Within rev-vdW-DF2, Ru(C6H6)(chd) adsorbed on Al-terminated RuAl(100) precovered with 22.3 Ru per nm² (1.61 nm² cell, chd: 1,3-cyclohexadiene) (remark: the surface itself rearranges; an adsorbate's ring lies on the surface, and has nearly left its metal; it may split as it lands; the search may have missed a lower arrangement of the layer) is found to have a net Bader charge of the adsorbate of -0.77 e, a work-function difference between the surface with and without the adsorbate of -1.07 eV and a highest harmonic wavenumber of the adsorbate of 3082 cm⁻¹.
Within rev-vdW-DF2, CH2OH adsorbed on Mo(321) precovered with 6.3 I per nm² (1.11 nm² cell) is found to have a net Bader charge of the adsorbate of -0.43 e, a work-function difference between the surface with and without the adsorbate of -0.08 eV and a highest harmonic wavenumber of the adsorbate of 3494 cm⁻¹.
Ru(cymene)(chd) adsorbed on Ru(10-15) precovered with 5.9 O per nm² (1.69 nm² cell, chd: 1,3-cyclohexadiene, cymene: p-cymene) was studied in rev-vdW-DF2 (remark: the layer rearranges into a higher form than its reference, and a lower one may exist; an adsorbate's ring lies on the surface, and has nearly left its metal; an adsorbed state may be short-lived; it may split as it lands; the search may have missed a lower arrangement of the layer), where its net Bader charge of the adsorbate equals -0.18 e.